First-principles data

DFT (r2SCAN) gives Ag3Mg2SbO6 [P3112, #151] an O c-axis RMS displacement at 298 K of 0.073 angstrom and an rms displacement of O perpendicular to c at 298 K of 0.079 angstrom.